First-principles data

[HISS] (100) Pd₂V surface [Immm], film 12.1 angstroms in thickness: WF = 4.2 eV
[hybrid DFT (HSE06)] (010) In₂AgNi surface [Imm2], film 8.6 angstroms in thickness (remark: doubtful: the cells may differ in a second way, such as a distortion that only some of them made, so their differences needn't come from the stated change): WF = 3.8 eV
[r2SCAN+rVV10] (100) orthorhombic ruthenium diboride surface, film 7.1 angstroms in thickness: WF = 5.0 eV
[r2SCAN+rVV10] MnSeTe [P3m1], atomically thin sheet, layer count 1 (remark: doubtful): WF = 4.8 eV